First-principles data

otherwise bromine-terminated Si(001) 2x1 surface, reaction SiH2Cl2(g) → SiHCl2* + H* (dissociative adsorption) at the two atoms of one dimer (bare Si and bare Si), 2.36 nm² supercell by HSE06-D3(BJ)//r2SCAN+rVV10 with a CCSD(T) cluster correction (remark: not checked against measurements) → adsorption energy before reaction, E(adsorbed) − E(separated) -0.70 eV, energy of the product relative to the separated reactants -2.25 eV
OH-terminated α-cristobalite SiO2(101), 4.9 single SiOH/nm², reaction Hf-O-H* + Ti(OMe)4 → Hf-O-Ti(OMe)3* + MeOH (next cycle's ligand exchange; following O-H* + HfCl4 → O-HfCl3* + HCl and then O-HfCl3* + H2O → O-HfCl2(OH)* + HCl and then O-HfCl2(OH)* + H2O → O-HfCl(OH)2* + HCl and then O-HfCl(OH)2* + H2O → O-Hf(OH)3* + HCl; the grafted Hf is bonded to one O and one OH of the surface), 1.63 nm² supercell by r2SCAN+rVV10 (remark: not checked against measurements) → adsorption energy before reaction, E(adsorbed) − E(separated) -2.19 eV, reaction energy from separated reactants to separated products -0.87 eV, reaction energy excluding product desorption (separated reactants to adsorbed products) -2.02 eV, energy of desorption of the gaseous product 1.15 eV